DFT results

SnTiPb2O6 [Pmm2, no. 25]
functional: r²SCAN
remark: doubtful: it includes the strain energy of another functional's geometry
E_form: -2.13 eV/atom

Sr2OS [R-3m, no. 166]
functional: PBEsol
remark: doubtful
E_form: -2.41 eV/atom